{"formula": "zircon-type ZrSiO₄", "case": "interstitial K (Kᵢ)", "xc": "DFT-HSE06", "remark": "this charge state isn't settled", "K–O nearest-neighbour bond length for charge +1 [Å]": 2.24, "K–O nearest-neighbour bond length for charge -1 [Å]": 2.19}